Computed values

When Er substituting for Mg (4-fold site) in hexagonal Mg3BN3 in P63/mmc (substitution level 1/24) is calculated with DFT (PBEsol) (remark: doubtful), the total magnetization of the cell is 2.444 μB and the largest on-site spin moment is 2.426 μB.
When Ca substituting for Zr in pyrochlore La2Zr2O7 (substitution level 1/8) is calculated with DFT (PBEsol), the total magnetization of the cell is 1.995 μB and the largest on-site spin moment is 0.202 μB.
When Lu substituting for Sn in alpha-PbO2-type SnO2 (12.5% Lu substitution) is calculated with TASK, the total magnetization of the cell is 1 μB and the largest on-site spin moment is 0.162 μB.
We ran rVV10 on Ta substituting for Ag in delafossite AgInO2 (substitution level 1/7) and found that its total magnetization of the cell is 1.979 μB and its largest on-site spin moment is 1.041 μB.
We ran DFT (PBEsol) on a neutral U monovacancy in tetragonal U2O2Te in I4/mmm (25-atom simulation cell) and found that its total magnetization of the cell is 23.95 μB and its largest on-site spin moment is 1.986 μB.
When Ga substituting for Zn (site 2 of 4) in rhombohedral Cd3HgZn4Te8 in R3m (substitution level 1/12) is calculated with r2SCAN meta-GGA (remark: doubtful: the moment doesn't fit the electron count, so bands are partly filled on this k-mesh), the total magnetization of the cell is 0.875 μB and the largest on-site spin moment is 0.187 μB.
We ran r2SCAN meta-GGA on K substituting for Gd in M'-type GdTaO4 (substitution level 1/4) and found that its total magnetization of the cell is 19 μB and its largest on-site spin moment is 6.747 μB.
When Ag substituting for Mn in CaMn2Bi2 in P-3m1 (1 in 12) is calculated with DFT-LDA (remark: doubtful: the moment doesn't fit the electron count, so bands are partly filled on this k-mesh), the total magnetization of the cell is 4.987 μB and the largest on-site spin moment is 4.505 μB.
When H substituting for O (site 2 of 5) in SiO2 in Cmc21 (1 in 16) is calculated with DFT-LDA, the total magnetization of the cell is 1 μB and the largest on-site spin moment is 0.178 μB.
We ran r²SCAN+D3(BJ) on a neutral Ga monovacancy in hexagonal GaAl2P3 in P63mc (36-atom simulation cell) (remark: doubtful: the moment doesn't fit the electron count, so bands are partly filled on this k-mesh) and found that its total magnetization of the cell is 1.155 μB and its largest on-site spin moment is 0.261 μB.
When a neutral Ag monovacancy (site 1 of 2) in rhombohedral Ag2PbSnCl6 in R3 (30-atom simulation cell) is calculated with DFT (PBEsol) (remark: doubtful: the moment doesn't fit the electron count, so bands are partly filled on this k-mesh), the total magnetization of the cell is 0.778 μB and the largest on-site spin moment is 0.180 μB.
When Ge substituting for Sb in trigonal SrMn2Sb2 in P-3m1 (substitution level 1/12) is calculated with DFT (PBEsol) (remark: doubtful), the total magnetization of the cell is 0.111 μB and the largest on-site spin moment is 3.788 μB.
When a neutral Hg monovacancy in rhombohedral HgMnO3 in R-3 (40-atom simulation cell) is calculated with r2SCAN meta-GGA, the total magnetization of the cell is 1.998 μB and the largest on-site spin moment is 2.615 μB.
We ran r²SCAN+D3(BJ) on a neutral La monovacancy in orthorhombic LaTaN2O in Pbcm (40-atom simulation cell) and found that its total magnetization of the cell is 3 μB and its largest on-site spin moment is 0.369 μB.
We ran AM05 on In substituting for Sr in double perovskite Sr2AlTaO6 (12.5% In substitution) and found that its total magnetization of the cell is 0.994 μB and its largest on-site spin moment is 0.453 μB.
When Rb substituting for Ba in monoclinic BaMgB2O5 in C2 (substitution level 1/6) is calculated with DFT (PBEsol), the total magnetization of the cell is 0.978 μB and the largest on-site spin moment is 0.061 μB.
When Re substituting for Zn in wurtzite ZnS in P63mc (substitution level 1/24) is calculated with r2SCAN meta-GGA, the total magnetization of the cell is 1 μB and the largest on-site spin moment is 0.463 μB.
We ran rMGGAC on S substituting for Cl (site 2 of 2) in RbCl in R3m (12.5% S) and found that its total magnetization of the cell is 1.002 μB.
When a neutral Te-on-W antisite in hexagonal WMoSe3Te in P-6m2 (48-atom simulation cell) is calculated with vdW-DF2 (remark: doubtful: the moment doesn't fit the electron count, so bands are partly filled on this k-mesh), the total magnetization of the cell is 0.679 μB and the largest on-site spin moment is 0.225 μB.
We ran MGGAC on a neutral Cd monovacancy in tetragonal Mg2CdZnO4 in P4/mmm (32-atom simulation cell) (remark: doubtful: the moment doesn't fit the electron count, so bands are partly filled on this k-mesh) and found that its total magnetization of the cell is 1.556 μB and its largest on-site spin moment is 0.268 μB.
When a neutral P vacancy (next to 1 Al and 3 In) in In2AlP3 in C222 (24-atom cell) is calculated with DFT (PBEsol) (remark: doubtful), the total magnetization of the cell is 0.430 μB and the largest on-site spin moment is 0.043 μB.
We ran DFT (PBEsol) on Ga substituting for Pb in BaPbHf2O6 in Amm2 (1 in 4) and found that its total magnetization of the cell is 1 μB and its largest on-site spin moment is 0.230 μB.
When a neutral Se monovacancy in a sheet of Hf3S2SeTe3 (36-atom simulation cell) is calculated with DFT-LDA (remark: doubtful), the total magnetization of the cell is 0.000 μB.
We ran r2SCAN meta-GGA on Pb substituting for Ca in monoclinic SrCaAuN in P21/m (substitution level 1/8) (remark: doubtful: the moment doesn't fit the electron count, so bands are partly filled on this k-mesh) and found that its total magnetization of the cell is 0.916 μB and its largest on-site spin moment is 0.329 μB.
When Ge substituting for Co in a sheet of CoAlCl6 (1 in 4) is calculated with r²SCAN+rVV10 (remark: doubtful: the cells may be in different spin or electronic states, so their differences needn't come from the stated change), the total magnetization of the cell is 11 μB and the largest on-site spin moment is 2.851 μB.
When Na substituting for Cd (site 2 of 3) in rhombohedral ScCd3InO6 in R3m (substitution level 1/12) is calculated with r²SCAN+rVV10 (remark: doubtful: the moment doesn't fit the electron count, so bands are partly filled on this k-mesh), the total magnetization of the cell is 0.778 μB and the largest on-site spin moment is 0.184 μB.
We ran r²SCAN+D3(BJ)-ATM on S substituting for O (site 3 of 4) in K6CuSi2O8 in P-1 (12.5% S) and found that its total magnetization of the cell is 1 μB and its largest on-site spin moment is 0.557 μB.
We ran DFT (PBEsol) on a neutral Cs monovacancy in tetragonal Cs2TeI4 in I4/mmm (28-atom simulation cell) and found that its total magnetization of the cell is 1 μB and its largest on-site spin moment is 0.106 μB.
We ran DFT (PBEsol) on Ba substituting for Lu in β-Lu2Si2O7 (substitution level 1/6) (remark: doubtful: the moment doesn't fit the electron count, so bands are partly filled on this k-mesh) and found that its total magnetization of the cell is 0.855 μB and its largest on-site spin moment is 0.110 μB.
We ran HSE06 hybrid DFT on a neutral F interstitial defect in 2H-AgNiO2 in P63/mmc (32-atom simulation cell) and found that its total magnetization of the cell is 9 μB.
We ran DFT (PBEsol) on Au substituting for Ga in chalcopyrite AgGaSe2 (substitution level 1/8) (remark: doubtful) and found that its total magnetization of the cell is 0.348 μB and its largest on-site spin moment is 0.033 μB.
When As substituting for S (site 5 of 6) in Zn4S3Te in Cm (1 in 12) is calculated with SCAN+rVV10 (remark: doubtful: the moment doesn't fit the electron count, so bands are partly filled on this k-mesh), the total magnetization of the cell is 0.553 μB and the largest on-site spin moment is 0.132 μB.